First-principles data

trigonal BaK$_2$O$_2$ (space group P$\bar{3}$m1, No. 164) by GGA-PBEsol -> shear modulus (Hill average) 16.25 GPa, Young's modulus (Hill average) 40.52 GPa, elastic constant C11 77.01 GPa, elastic constant C12 30.90 GPa, elastic constant C13 23.16 GPa
orthorhombic As$_3$SSc$_3$Y (space group Amm2, No. 38) by PET-OMAD-S (machine-learned potential) -> shear modulus (Hill average) 56.81 GPa, Young's modulus (Hill average) 140.4 GPa, highest zone-centre vibration of the computed cell 290.8 cm⁻¹, energy of mixing from Sc4As3S and Y4As3S in the Cmmm structure 8.939 meV/atom, Poisson's ratio (Hill average) 0.235, longitudinal speed of sound in a polycrystal 5.747 km/s